Calculated properties

Formula & Symmetry & Case & Functional & Remark & Result \\
\hline
tetragonal intermetallic Ti$_{3}$Pt$_{4}$ & I4/mmm, tetragonal & ε_[100] = +0.8%, uniaxial & BEEF-vdW & - & V/N 16 Å³ per atom \\
RbYO2 & P63/mmc & on the lattice of CsYO2 & DFT-r2SCAN & - & average nearest-neighbour interatomic distance 2.522 angstrom; avg. NN distance at the Rb site (6 neighbors) 3.046 angstrom \\
RuCu2Al3 & P-3m1 & - & PET-MAD-S 1.6 (machine-learned potential) & - & bulk modulus B 144 GPa \\
tetragonal La$_{2}$Cr$_{4}$SiGe$_{3}$C$_{2}$ & I4mm, tetragonal & - & rev-vdW-DF2 & doubtful: it includes the strain energy of another functional's geometry & formation energy per atom -0.4 eV/atom \\
orthorhombic Na$_{2}$TiO$_{3}$ (sodium titanium oxide) & Imm2, orthorhombic & - & revM06 & - & calculated E$_{g}$^dir 7.439 eV \\
tetragonal LiCu$_{2}$VSe$_{4}$ (lithium copper vanadium selenide) & P$\bar{4}$2m, tetragonal & - & PET-OMAD-S (machine-learned potential) & - & VRH shear modulus G 9.76 GPa; Young's modulus (Voigt–Reuss–Hill average) 25.60 GPa; single-crystal elastic constant C11 65.95 GPa; single-crystal elastic constant C12 13.26 GPa; single-crystal elastic constant C13 6.53 GPa; single-crystal elastic constant C33 33.17 GPa \\
trigonal Ge$_{4}$S$_{3}$SeTe$_{4}$ & P3m1, trigonal & - & rVV10 & - & V/N 26 Å³ per atom \\
orthorhombic MgZr$_{3}$Cu$_{2}$NiAl$_{2}$ & Amm2, orthorhombic & - & DFT-PBEsol & without LO-TO splitting & top zone-centre optical mode 361 cm^-1 \\
tetragonal intermetallic TiCo$_{3}$Ga$_{4}$ & P4/mmm, tetragonal & at the lattice parameters of MnCo$_{3}$Ga$_{4}$ & MACE-MPA-0 (machine-learned potential) & without LO-TO splitting & top zone-centre optical mode 266 cm^-1 \\
tetragonal MnZn$_{2}$CoSe$_{4}$ (manganese zinc cobalt selenide) & P$\bar{4}$2m, tetragonal & ε_[001] = -0.75%, uniaxial & MACE-MPA-0 (machine-learned potential) & doubtful: it relaxed to a cell whose proportions differ from the given one's by over 8% & ΔE vs. the undeformed cell 0.119 meV per atom; uniaxial stress (tension positive) -0.219 GPa \\
orthorhombic intermetallic Pt$_{5}$Al$_{3}$ & Cmmm, orthorhombic & - & DFT-PBEsol & - & V/N 14 Å³ per atom \\
Te & R-3 & - & DFT-r2SCAN & - & lowest optical phonon frequency at Γ (imaginary shown as negative) 60.14 cm^-1 \\
monoclinic SnBr$_{2}$ (tin bromide) & C2/m, monoclinic & [100] axis strained by +1.5%, remaining dimensions unchanged & rVV10 & - & lowest optical phonon frequency at Γ (imaginary shown as negative) 22.45 cm^-1 \\
orthorhombic CdHOF & Pmn2$_{1}$, orthorhombic & - & DFT-r2SCAN & - & average electronic part of the relative permittivity 2.884; long-wavelength index of refraction (isotropic average) 1.698 \\
La3Bi6Sb2As & C2/m & - & HISS & - & V/N 29 Å³ per atom \\
trigonal Ba$_{3}$SrNb$_{2}$O$_{9}$ (barium strontium niobium oxide) & P$\bar{3}$m1, trigonal & ε_[11$\bar{2}$0] = +1%, uniaxial & DFT-PBEsol & - & calculated E$_{g}$^dir 3.075 eV \\
monoclinic Mg$_{4}$AsPN$_{6}$ & Cm, monoclinic & - & DFT-r2SCAN & - & average electronic part of the relative permittivity 4.178; long-wavelength index of refraction (isotropic average) 2.044 \\
monoclinic GeSiCSn & Cc, monoclinic & external pressure of 5 GPa & PET-MAD-S 1.6+D3(BJ) (machine-learned potential) & - & V/N 17 Å³ per atom \\
orthorhombic intermetallic LaIrIn$_{2}$ & Cmcm, orthorhombic & - & DFT-HSE06 & - & V/N 23 Å³ per atom \\
tetragonal CuFeSb (copper iron antimonide) & P4/nmm, tetragonal & - & DFT-r2SCAN & - & formation energy per atom 0.0 eV/atom \\
hexagonal intermetallic CaPt$_{3}$Cu$_{2}$ & P6/mmm, hexagonal & - & PET-OMat-S (machine-learned potential) & - & V/N 17 Å³ per atom \\
GeSi7C8 & P-4m2 & - & DFT-r2SCAN & - & theoretical density 3.603 g/cm^3; average nearest-neighbour interatomic distance 1.893 angstrom; unit cell dimension a 3.099 angstrom; unit-cell parameter c 17.52 angstrom; avg. NN distance at the Ge site (4 neighbors) 1.952 angstrom \\
tetragonal intermetallic Ag$_{2}$CuAl & P4mm, tetragonal & - & DFT (LDA) & - & formation energy per atom -0.1 eV/atom \\
tetragonal Na$_{2}$HgSiTe$_{4}$ & I$\bar{4}$2m, tetragonal & - & DFT-HSE06 & - & theoretical density 4.579 g/cm^3; average nearest-neighbour interatomic distance 2.695 angstrom; unit cell dimension a 6.248 angstrom; unit-cell parameter c 14.59 angstrom; Te-site bond distance averaged over the first neighbor shell 2.512 angstrom \\